DFT results

- Heusler Rh2CuSn in Fm-3m: r2SCAN D_calc 11.06 g/cm³, energy relative to the most stable decomposition products -88 meV/atom, atomisation energy per atom 4.88 eV atom⁻¹, Fermi-level density of states 0.39 per eV per atom
- SiC: 4H-SiC with 1 C, 2 N and 1 P added, and 3 Si removed, structure 068dc5: r2SCAN net change in energy since the start -14.19 eV